Crystal & Space group & System & Functional & Result \\
\hline
niobium dioxide (NbO$_2$) & - & atomically thin sheet, in-plane strain: -0.5%, biaxial & PBE & mean density of states in a window of roughly ±0.2 eV centred on E$_F$ 0.780 states/eV per atom; strain energy per atom 1.407 meV/atom; mean normal membrane stress (tension positive) -1.420 N/m \\
WNbS$_2$Se$_2$ & P$\bar{6}$m2 & - & RPBE & mean density of states in a window of roughly ±0.2 eV centred on E$_F$ 0.458 states/eV per atom \\